WPd2Ag (P63/mmc, hexagonal) was studied in r2SCAN meta-GGA, where its heat of formation equals 0.0 eV atom⁻¹. ZnAl2GeN4 (Pmn21, orthorhombic) was studied in HSE06 hybrid DFT, where its calculated band gap equals 4.4 eV. CuGaAl2Si2O10 (Pca21) was studied in r2SCAN meta-GGA, where its largest atom-resolved magnetic moment equals 1.09 μ_B, its saturation magnetic polarisation J_s equals 0.00 T and its energy of the lowest non-ferromagnetic order relative to the ferromagnetic state equals -21 meV per magnetic atom. the (11-20) W26C27 surface (P-6m2, hexagonal) was studied in r2SCAN meta-GGA, where its WF equals 5.1 eV.